orthorhombic IrSi, indium dissolved at low concentration by r²SCAN => solution energy of In on the Si site 0.67 eV, solution energy of In on the Si site at saturation 0.87 eV, misfit volume of substitutional indium on the silicon sublattice 7.3 Å^3, In–vacancy binding energy for In on the Si site 0.55 eV